Computed values

We ran DFT (r2SCAN) on monoclinic ZrO2 (P21/c) with compensating vacancies on 1.56% of the O sites and 6.25 cat.% Al successively filling adjacent cation planes perpendicular to the b axis of the polar phase (variable-cell relaxation to zero stress, Zr30Al2O63 supercell) (remark: not checked against measurements) and found that its ε_∞ (mean) is 4.72.

When monoclinic ZrO2 of space group P21/c doped with Al (6.25% of cation sites) and Ce (3.12% of cation sites), compensated by vacancies on 1.56% of O sites (fully relaxed Zr29Al2CeO63 supercell, one special quasi-random structure) is calculated with DFT (PBEsol) (remark: not checked against measurements), the ε_∞ (mean) is 5.28.

We ran hybrid DFT (HSE06) on P42/nmc tetragonal ZrO2, Y on 12.5% of cation sites, compensating O vacancies on 3.12% of O sites (fully relaxed Zr28Y4O62 supercell, one special quasi-random structure) and found that its ε_∞ (mean) is 4.59.

When the tetragonal polymorph of ZrO2 (P42/nmc) with titanium replacing 6.25% of the host cations (epitaxial constraint: polar phase (001), biaxial strain 0%, orientation of lowest energy for this phase, 1 SQS, Zr30Ti2O64) is calculated with DFT (r2SCAN) (remark: not checked against measurements), the ε_∞ (mean) is 5.10.

When La–Si co-doped polar o-phase Hf0.5Zr0.5O2 (Pca2_1) with La on 12.5% and Si on 6.25% of cation sites, compensated by vacancies on 3.12% of O sites (fully relaxed Hf13Zr13La4Si2O62 supercell, one special quasi-random structure) is calculated with hybrid DFT (HSE06) (remark: not checked against measurements; the polar phase is strongly distorted), the ε_∞ (mean) is 4.31.

We ran DFT (LDA) on the tetragonal polymorph of Hf0.5Zr0.5O2 (P42/nmc) with tin replacing 6.25% of the host cations (fully relaxed Hf15Zr15Sn2O64 supercell, one special quasi-random structure) (remark: not checked against measurements) and found that its ε_∞ (mean) is 5.39.

When polar o-ZrO2 co-doped on the cation sublattice with Mg (3.12%) and Mo (3.12%) (fully relaxed Zr30MgMoO64 supercell, one special quasi-random structure) is calculated with hybrid DFT (HSE06) (remark: not checked against measurements), the ε_∞ (mean) is 4.68.

When t-phase (P42/nmc) HfO2 with Sc dopants on 6.25% of cation sites and both compensating (1.56%) and uncompensated (3.12%) vacancies on the O sublattice (fully relaxed Hf30Sc2O61 supercell, one special quasi-random structure) is calculated with DFT (r2SCAN) (remark: not checked against measurements; the tetragonal cell is distorted, and is tetragonal only on average), the ε_∞ (mean) is 4.99.

When Si-doped monoclinic HfO2 (P21/c, 12.5% of cation sites) with the dopants successively filling adjacent cation planes perpendicular to the a axis of the polar phase (variable-cell relaxation to zero stress, Hf28Si4O64 supercell) is calculated with r2SCAN+rVV10 (remark: not checked against measurements), the ε_∞ (mean) is 4.43.

We ran DFT (r2SCAN) on tetragonal (P42/nmc) Hf0.5Zr0.5O2 with Y on 6.25% of the cation sites and compensating vacancies on 1.56% of the O sites (clamped to the polar phase's (111) plane at +2% biaxial strain, in its own lowest orientation, one quasi-random Hf15Zr15Y2O63 cell) (remark: not checked against measurements; the tetragonal cell is distorted, and is tetragonal only on average) and found that its ε_∞ (mean) is 4.79.

When the polar Pca2₁ phase of ZrO2 with 18.8 cat.% Gd and compensating vacancies on 4.69% of O sites (fully relaxed Zr26Gd6O61 supercell, one special quasi-random structure) is calculated with DFT (LDA) (remark: not checked against measurements; the polar phase is strongly distorted; a more distorted form of the stress-free polar phase is lower), the ε_∞ (mean) is 5.27.

We ran r2SCAN+rVV10 on tetragonal (P42/nmc) ZrO2 with Ce on 12.5% of the cation sites (stress-free, one quasi-random Zr28Ce4O64 cell) (remark: not checked against measurements) and found that its ε_∞ (mean) is 5.36.

We ran r2SCAN+rVV10 on the tetragonal polymorph of ZrO2 (P42/nmc) with germanium replacing 6.25% of the host cations (epitaxial constraint: polar phase (111), biaxial strain +1%, orientation of lowest energy for this phase, 1 SQS, Zr30Ge2O64) (remark: not checked against measurements) and found that its ε_∞ (mean) is 5.01.

When P42/nmc HfO2 containing 3.12% uncompensated V_O per O site (Hf32O62 cell, energetically most favorable orientation of this phase when held to the polar phase's (111) plane at -2% equibiaxial strain) is calculated with DFT (r2SCAN) (remark: not checked against measurements; the tetragonal cell is distorted, and is tetragonal only on average), the ε_∞ (mean) is 4.93.

When lanthanum and niobium co-doped tetragonal-phase ZrO2 (P42/nmc), at 12.5% and 12.5% of cation sites, respectively (fully relaxed Zr24La4Nb4O64 supercell, one special quasi-random structure) is calculated with DFT (PBEsol) (remark: not checked against measurements; the tetragonal cell is distorted, and is tetragonal only on average), the ε_∞ (mean) is 5.61.

We ran DFT (PBEsol) on monoclinic ZrO2 of space group P21/c doped with Gd (3.12% of cation sites) and Ga (3.12% of cation sites), compensated by vacancies on 1.56% of O sites (fully relaxed Zr30GdGaO63 supercell, one special quasi-random structure) (remark: not checked against measurements) and found that its ε_∞ (mean) is 5.22.